crystal & case & theory & remark & r(O-Si) [Å] & distance from surface O to the bonded V atom of the adsorbate [Å] \\
\hline
silanol-terminated SiO2 (α-cristobalite, (101) face) with 4.9 single ≡Si–OH sites per nm² & surface O atom (bonded to Si, and to V of the adsorbate; 0.3 Å below the adsorbate-free surface's top heavy atom) beside the adsorbed product of the step O-H* + VO(OiPr)3 → O-V(OH)(OiPr)3*, 0.61 nm⁻² coverage & r²SCAN+rVV10 & the product may have lower forms & 1.61 & 1.85 \\